We ran DFT-r2SCAN on CoZrSc2 (Cmcm) and found that its bare intraband plasma frequency ħω_p is 2.79 eV, its smallest eigenvalue of the unscreened plasma frequency tensor is 1.47 eV, its lowest plasmon excitation energy is 14.74 eV, its total solar absorptance of an opaque surface is 43 %, its daylight transmittance of a 10 nm film is 22 % and its hyperbolic window width is 0.00 eV.
We ran DFT-r2SCAN on Al6Ag5La3 (Pmmn) and found that its plasma energy is 2.67 eV, its rms Fermi velocity ⟨v_F²⟩^(1/2) is 3.48 ×10⁵ m/s, its ρ·λ is 26.5 ×10⁻¹⁶ Ω m², its lowest free-carrier plasma energy is 1.75 eV, its plasma frequency along the direction where it is highest is 3.34 eV and its ρλ product along the best axis is 17.3 ×10⁻¹⁶ Ω m².
We ran DFT-HSE06 on NaClF4 (I-4m2) and found that its computed band gap is 5.59 eV.
When MgLaCa (P4/nmm) is calculated with DFT-r2SCAN, the ε2^inter(3 eV) is 6.1 and the ε2^inter(5 eV) is 2.6.
When IrFeBaO6 (P312) is calculated with r2SCAN+U, the largest on-site spin moment (sphere-integrated) is 3.83 μB.
When YLa3Ba4Te8 (R-3m) is calculated with r2SCAN+rVV10, the ε2^inter(3 eV) is 2.7 and the ε2^inter(5 eV) is 7.9.
We ran DFT-r2SCAN on NiTi6C4 (Cmcm) and found that its electric field gradient Vzz at Ni is -7.07 ×10²¹ V/m², its EFG asymmetry (Ni) is 0.06, its unsigned quadrupole coupling constant (QCC) of Ni is 27.7 MHz and its highest-frequency Ni NQR line is 13.9 MHz.
When K2Mo2O3(O2)4·4H2O (P-1) is calculated with r2SCAN + SOC, the valence-band spin splitting is 0.00 meV, the k-linear spin-splitting coefficient of the valence band is 0.00 eV Å, the conduction band spin-splitting energy is 0.00 meV and the conduction-band spin-splitting constant α is 0.00 eV Å.